HSE predicts that the silicon-antimony pair (Siᵢ–Sb_Si) in diamond cubic silicon (charge 0, spin 1/2, about Cs symmetry, nucleus: Sb with 2 Si at 2.45 to 2.47 Å, part of the defect and with the most spin) (remark: the isotropic part lacks core polarization) has a principal ¹²¹Sb hyperfine value (smallest in size) of -403 MHz, a principal ¹²¹Sb hyperfine value (middle in size) of -411 MHz and a principal ¹²¹Sb hyperfine value (largest in size) of 555 MHz. HSE predicts that Sb on Zn's site in wurtzite ZnO [P63mc] (charge +2, spin 1/2, about C3v symmetry, nucleus: Sb with 4 O at 1.99 Å, part of the defect and with the most spin) (remark: this charge is never the stable one; the isotropic part lacks core polarization) has a principal ¹²¹Sb hyperfine value (smallest in size) of 10824 MHz, a principal ¹²¹Sb hyperfine value (middle in size) of 10824 MHz and a principal ¹²¹Sb hyperfine value (largest in size) of 10845 MHz.